At the ωB97M-V//ωB97X-D3(BJ) level, the gas-phase dissociation SiMe(OMe)⁺ → Si(OMe) + CH3⁺ (remark: not checked against measurements) shows a ΔE of dissociation at 0 K of 5.03 eV.
At the B2GP-PLYP-D3(BJ)//ωB97X-D3(BJ) level, dissociative electron attachment to gas-phase GaBr₂I yielding GaBrI⁻ + Br (remark: not checked against measurements) shows a 0 K thermochemical limit for the reaction of 0.36 eV.
At the PBEsol on HSE06 geometries level, Au on Si's site in α-quartz SiO2 [P3221] (charge +1, spin 1, about C1 symmetry, nucleus: Si with 4 O at 1.60 to 1.67 Å, 3.2 Å from the atom with the most spin, mean of 2 alike) (remark: the isotropic part lacks core polarization) shows a ²⁹Si Fermi contact term of 4.99 MHz and a ²⁹Si anisotropic HFCC A_aniso (A∥ = A_iso + 2A_aniso) of -0.23 MHz.
At the transition-state theory on rev-vdW-DF2//r²SCAN+rVV10 level, the reaction N-H* + Ru(EtCp)2 → N-Ru(EtCp)* + EtCpH (Ru(EtCp)2 = bis(ethylcyclopentadienyl)ruthenium) on amorphous Si₂N₂O (1.7 NH₂/nm², 3.4 OH/nm², 3.4 NH/nm²) (1.18 nm² cell, gas at 10 Pa) (remark: this method missed its lab check on sticking probabilities; its edge-sharing tetrahedra may be unusually reactive; one patch of a glass that a learned potential made; the slab has a lower form; with estimated vibrations) shows an Arrhenius activation energy of the surface reaction starting from the adsorbed state at 250 °C of 2.01 eV, a lg(k/s⁻¹) for the reaction starting from the adsorbed state, 250 °C of -7.3, a log10(k_rev/s⁻¹) at 250 °C of 8.5 and a log10 of the reactive sticking coefficient at 250 °C of -19.1.
According to rev-vdW-DF2, CH₄/Al₃Ti(110) (Al-terminated) (remark: this method missed its lab check on binding energies) has an adsorption free energy in the harmonic approximation at 200 °C and 10 Pa of 0.68 eV, an adsorption free energy in the harmonic approximation at 300 °C and 10 Pa of 0.83 eV and an adsorption free energy in the harmonic approximation at 400 °C and 10 Pa of 0.98 eV.
At the r²SCAN on r²SCAN+rVV10 geometries level, a C atom (bonded to 3 H and C; one of 2 alike) of intact adsorbed acetylacetone (enol) on OH-terminated m-ZrO₂(-111) (4.5 bridging OH nm⁻²) (coverage 0.75 per nm²) (remark: at best metastable, as a reacted form is lower; a bond of the surface opens) shows an initial-state Bader charge of C (no core hole) of 0.01 e, a Bader charge on C in the core-hole state, including the charge of the hole of -1.08 e, a gain in QTAIM electron population of the adsorbate due to the core hole (exaggerates the charge transfer) of 0.17 and a full span of initial-state C 1s XPS shifts within the set of like atoms (highest − lowest) of 0.29 eV.
At the HSE06-D3(BJ)//r²SCAN+rVV10 with a ωB97M-V cluster correction level, the etch step (*Ge)(*GeH)(*Si)Si(OH) + H2O(g) → (*Ge)(*Si)Si(OH)2 + *GeH2 (H2O breaking the Si-Ge dimer bond) on Si0.5Ge0.5(100), with OH on each dimer's Si and H on its Ge, on alternate sides of the row (at the Si that starts bonded to O at 1.66, Si at 2.36, Ge at 2.40 and Ge at 2.46 Å, whose 2.46 Å bond breaks, 1.22 nm² cell) (remark: not checked against measurements; one random arrangement of the alloy) shows a reactant adsorption energy (negative if bound) of -0.62 eV and an energy change on forming the product from the separated reactants of -1.08 eV.
According to HSE06 on r²SCAN geometries, a Ga atom (bonded to 4 O; 3.81 Å from the defect) at interstitial H (charge -1; as a hydroxyl; nearest metals Ga at 2.6 Å, Ga at 2.6 Å, In at 2.8 Å, Ga at 3.1 Å and Ga at 3.1 Å) in amorphous ternary oxide containing indium and gallium in a mole ratio of 1 to 5 (remark: such values missed their lab check; a learned potential made the glass; metals trap two of the electrons, and in HSE06 such forms are almost never as stable as charge +1) has a ⁷¹Ga quadrupole coupling constant (C_Q) of -20.7 MHz.
At the RPBE on rescaled r²SCAN geometries level, the C-H pair (interstitial C and interstitial H) in Ir [Fm-3m] (108-site supercell, 4.08 Å apart, sharing 1 host neighbour, C beside 6 Ir, H beside 6 Ir) (remark: not checked against measurements) shows a binding energy of the complex (positive if association is favoured) of -0.108 eV.
At the HSE06 level, the O-site N dopant in amorphous InGaZnO (In/Ga/Zn = 2/1/2) (Fermi level at the conduction band minimum, against ½N2 and ½O2) (remark: a learned potential made the glass; not checked against measurements, and a related check on crystals missed; a single hole may be bound too weakly) shows a SD of E_form over sites (charge state 0) of 0.14 eV.
According to rev-vdW-DF2, CCHCHCHC(C)CHC(ads) → CCHC(C)CHCHCC(ads) + H(ads) on the Ru(0001) surface (remark: not checked against measurements) has a ΔE_rxn (species adsorbed separately) of 0.24 eV.
At the rev-vdW-DF2 level, SiCl₃OCH(CH₂N(CH₃)₂)(CH₃)_ad → dmap_ad + SiCl₃_ad at the (111) surface of NiSi₂ (Si-terminated) (dmap: 1-dimethylamino-2-propoxide) (remark: this method missed its lab check; a lower path, on which other bonds change too, may exist; only an estimate, as no saddle converged) shows an E_TS − E_IS, with the adsorbed reactant as initial state of 1.46 eV and a transition-state level on the energy profile, with the gas-phase reactant as zero of 0.31 eV.
At the transition-state theory on r²SCAN+rVV10 (no better than guessing on published processes) level, the initial uptake of isopropoxodimethylaluminium after the inhibitor acetic acid (100 Pa; a layer with a one-molecule gap in each cell wherever it stays) on bare Ru(0001) versus amorphous Al2O3 with 7.2 OH per nm² (precursor at 10 Pa) (remark: this method missed its lab check on sticking probabilities; first steps on ideal surfaces, not a film's selectivity; one patch of a glass that a learned potential made; the slab has a lower form; this approach missed its lab check on selectivity; uptake on Al2O3 may be too low; uptake on Ru(0001) may be too low) shows an orders of magnitude by which uptake on Ru(0001) is faster than on Al₂O₃ at 250 °C of 6.7.
According to HSE06-D3(BJ)//r²SCAN+rVV10, the etch step (*N)2SiF2 + H2O(g) → (*N)SiF2(OH) + *NH (H2O breaking the Si-N back bond; once the site has reacted with 1 HF) on amorphous Si3N4 with 4.3 NH2 and 4.3 NH per nm² (at the Si that starts bonded to F at 1.59, F at 1.61, N at 1.73 and N at 1.75 Å, whose 1.73 Å bond breaks, 1.16 nm² cell) (remark: r2SCAN+rVV10 missed its lab check on barriers; its edge-sharing tetrahedra may be unusually reactive; one patch of a glass that a learned potential made; one site of one small amorphous model; the surface is metastable, as it has a lower form) has a ΔE‡ relative to the adsorbed reactants of 1.71 eV, an energy of the transition state with respect to the infinitely separated reactants of 1.22 eV and a reverse barrier height of 0.52 eV.
According to ωB97M(2)//PBE0-D3(BJ), the gas-phase reaction AlCl2(NMe2) → AlCl2 + NMe2 (remark: not checked against measurements) has a bond dissociation energy at 298 K (as an enthalpy) of 394.9 kJ mol⁻¹.
According to LAK on r²SCAN geometries, an O atom (bonded to 3 Zn; 2.93 Å from the defect) at an O vacancy (charge 0; the missing O was bonded to 4 Zn; nearest metals Zn at 1.6 Å, Zn at 1.7 Å, Zn at 1.8 Å, Zn at 1.9 Å and Zn at 2.7 Å) in amorphous In-Ga-Zn oxide (In:Ga:Zn = 1:3:6) (remark: such values missed their lab check; a learned potential made the glass; the sign means little, as η is near 1) has a nuclear quadrupole coupling constant C_Q of ¹⁷O of 3.98 MHz.